{"formula": "AgCdSb", "sg": "F4̄3m", "case": "r2SCAN-relaxed structure", "xc": "r2SCAN + Boltzmann transport with a constant mean free path", "remark": "not checked against measurements; without dispersion, so weakly bound layers or chains may lie too far apart", "[ρ(B) − ρ(0)]/ρ(0) (orbital, B ⊥ J, mean of three axes, Bλ = 100 T nm) [%]": 1.5, "[ρ(B) − ρ(0)]/ρ(0) (orbital, B ⊥ J, mean of three axes, Bλ = 1000 T nm) [%]": 45, "orbital magnetoresistance with field parallel to current (average of three axes, B times mean free path = 100 T nm) [%]": 1.3, "orbital magnetoresistance with field parallel to current (average of three axes, B times mean free path = 1000 T nm) [%]": 19}
{"formula": "ScAg4", "sg": "I4/m", "case": "r2SCAN structure", "xc": "r2SCAN with spin–orbit coupling + Boltzmann transport with a constant mean free path", "remark": "not checked against measurements", "[ρ(B) − ρ(0)]/ρ(0) (orbital, B ⊥ J, mean of three axes, Bλ = 100 T nm) [%]": 1.1, "[ρ(B) − ρ(0)]/ρ(0) (orbital, B ⊥ J, mean of three axes, Bλ = 1000 T nm) [%]": 30, "orbital magnetoresistance with field parallel to current (average of three axes, B times mean free path = 100 T nm) [%]": 0.64, "orbital magnetoresistance with field parallel to current (average of three axes, B times mean free path = 1000 T nm) [%]": 15}
{"formula": "Zr₅Sb₃P", "sg": "P6₃/mcm", "case": "r2SCAN-relaxed structure", "xc": "r2SCAN with spin–orbit coupling + Boltzmann transport with a constant mean free path", "remark": "not checked against measurements", "[ρ(B) − ρ(0)]/ρ(0) (orbital, B ⊥ J, mean of three axes, Bλ = 100 T nm) [%]": 3.2, "[ρ(B) − ρ(0)]/ρ(0) (orbital, B ⊥ J, mean of three axes, Bλ = 1000 T nm) [%]": 87, "orbital magnetoresistance with field parallel to current (average of three axes, B times mean free path = 100 T nm) [%]": 1.7, "orbital magnetoresistance with field parallel to current (average of three axes, B times mean free path = 1000 T nm) [%]": 29}
{"formula": "HfRhGe", "sg": "P-62m", "case": "r2SCAN structure", "xc": "r2SCAN with spin–orbit coupling + Boltzmann transport with a constant mean free path", "remark": "not checked against measurements", "[ρ(B) − ρ(0)]/ρ(0) (orbital, B ⊥ J, mean of three axes, Bλ = 100 T nm) [%]": 1.4, "[ρ(B) − ρ(0)]/ρ(0) (orbital, B ⊥ J, mean of three axes, Bλ = 1000 T nm) [%]": 51, "orbital magnetoresistance with field parallel to current (average of three axes, B times mean free path = 100 T nm) [%]": 0.67, "orbital magnetoresistance with field parallel to current (average of three axes, B times mean free path = 1000 T nm) [%]": 17}